When an O atom (bonded to 3 In and 1 Zn; 3.19 Å from the defect) at an O vacancy holding one H (charge +1; as H on metal; the missing O was bonded to 2 Ga and 1 Zn; nearest metals Ga at 1.8 Å, Zn at 1.8 Å, Ga at 2.9 Å, Zn at 3.8 Å and Ga at 3.9 Å) in a-InGaZnO4 is calculated with r2SCAN (remark: such values missed their lab check; a learned potential made the glass), the oxygen-17 quadrupolar coupling C_Q is 1.60 MHz and the asymmetry parameter η of the electric field gradient tensor is 0.52.
When gaseous MoCl2(CO) (name: carbonyldichloromolybdenum) is calculated with B2GP-PLYP-D3(BJ)//ωB97X-D3(BJ) (remark: not checked against measurements; a ground state's spin is unsure; spin-contaminated), the E(neutral) − E(anion) with both at the neutral equilibrium geometry is 2.07 eV.
When the reaction Si-H + H2O → Si-OH + H2 of one molecule with one Si-H bond in amorphous Si36N22C28H54 (SiCN:H, [H] = 39 at.%) (at one 1.49 Å bond picked as typical, with the attacked Si bonded to 1 H, 1 N and 2 C, and the leaving H to 1 Si, in the product) is calculated with r²SCAN+rVV10 (remark: the glass is a bond-switching model), the net Bader charge of the silicon atom under attack is 2.95 e and the net Bader charge on the reacting molecule's O is -1.46 e.
When LaIrIn2 [Cmcm] (r2SCAN structure, axes a < c < b) is calculated with r²SCAN + Boltzmann transport with a constant relaxation time (remark: this method missed its lab check on Hall coefficients for a constant mean free path; the mean Hall coefficient's sign depends on the scattering that is assumed), the ordinary low-field Hall coefficient R_H for B ∥ a at 295 K (negative for electrons) is -2.82 ×10⁻¹⁰ m³/C, the initial slope dρ_H/dB of the ordinary Hall resistivity for B ∥ b at 295 K (negative if electron-like) is 3.36 ×10⁻¹⁰ m³/C, the initial slope dρ_H/dB of the ordinary Hall resistivity at 295 K for B ∥ c (negative if electron-like) is 0.337 ×10⁻¹⁰ m³/C and the directionally averaged low-field Hall coefficient R_0 at T = 295 K is 0.291 ×10⁻¹⁰ m³/C.
We ran r2SCAN on an O atom (bonded to 1 Ga and 2 Zn; 3.71 Å from the defect) at an O vacancy (charge 0; the missing O was bonded to 4 Zn; nearest metals Zn at 1.5 Å, Zn at 1.6 Å, Zn at 2.3 Å, Zn at 2.4 Å and Zn at 3.6 Å) in amorphous gallium-zinc oxide (1:5 Ga:Zn) (remark: not checked against measurements; a learned potential made the glass; with the core hole its sign may differ) and found that its O 1s XPS binding energy shift (initial-state approximation) referenced to the mean of all O sites in the defect-free film is -0.38 eV and its O 1s binding energy shift without final-state effects, relative to the same atom in the absence of the defect is -0.03 eV.
We ran r²SCAN+rVV10 on the reaction HfCp(NMe2)3 → Hf(C5H5)(NMe2)2* + NMe2* (HfCp(NMe2)3 = (cyclopentadienyl)tris(dimethylamido)hafnium) at a full inhibitor layer of pyrrole (bound by pyrrole → C4H4N* + ½ H2; 4.0 per nm²) on bare (111) face of copper (supercell area of 1.48 nm²) (remark: not checked against measurements; an unconfirmed saddle; the inhibitors move aside, over an unknown barrier) and found that its transition-state energy relative to the separated reactants is 0.61 eV, its barrier height measured from the adsorbed state is 1.53 eV and its change in transition-state energy due to the inhibitor (inhibited − uninhibited, most favorable site on each) is 1.38 eV.
We ran r²SCAN+rVV10//rev-vdW-DF2 on WC-type ruthenium carbide (remark: not checked against measurements; has imaginary modes) and found that its harmonic formation enthalpy at 298 K is 0.561 eV atom⁻¹.
When gas-phase negative ion formation via e⁻ + CF3O → COF2⁻ + F (parent molecule: trifluoromethoxy radical) is calculated with r²SCAN-D4//ωB97X-D3(BJ) (remark: not checked against measurements), the 0 K thermochemical threshold energy is 1.03 eV.
We ran r2SCAN on interstitial oxygen in amorphous indium gallium zinc oxide (In:Ga:Zn = 4:2:3) (mean over sites, Fermi level at the conduction band minimum, against ½O2) (remark: a learned potential made the glass; not checked against measurements, and a related check on crystals missed) and found that its defect formation energy E^f[X^q] for q = 0 is 0.76 eV and its defect formation energy E^f[X^q] for q = -2 is -0.55 eV.
When V8N [P42/mnm] (r2SCAN structure) is calculated with PBEsol + Boltzmann transport with a constant mean free path (remark: the same calculation in r2SCAN missed its lab check; so anisotropic that a polycrystal's value can lie far from the mean), the apparent Hall density at T = 295 K based on the magnitude of the average R_H is 3.20 ×10²² cm⁻³ and the Hall mobility per nm of mean free path at 295 K is 2.05 cm² V⁻¹ s⁻¹.
When a Sb atom (bonded to 3 C) of gaseous triethylantimony (SbEt3) (isolated-molecule calculation) is calculated with r²SCAN ΔSCF on r²SCAN+rVV10 geometries (remark: its lab check passed, but lacked some of these elements; its calibration, in a metal, may not carry over), the Sb 3d5/2 CEBE (vs. vacuum, calibrated to one measured line) is 533.93 eV.
We ran ωB97M-V/SMD//B3LYP-D4 with no outer waters on the aqueous conversion of [Cd(H2O2)(OH)2(H2O)2] (distorted square pyramidal, singlet, ligand bound by 1 OH, protonated at O and coordinated O) to [Cd(HO2)(OH)(H2O)2] (tetrahedral, singlet, ligand bound by 1 O, protonated at O) (balanced by liquid water; ligand, in any protonation state: peroxide) (remark: not checked against measurements) and found that its standard Gibbs free energy change at 25 °C is 1.3 kJ/mol.